{"formula": "EtNH2 adsorbed on α-cristobalite SiO2(101) with 4.9 single silanols per nm²", "case": "molecular adsorption, coverage 0.61 nm⁻²", "xc": "r2SCAN+rVV10", "remark": "this method missed its lab check", "adsorption energy (negative if bound) [eV]": -0.92}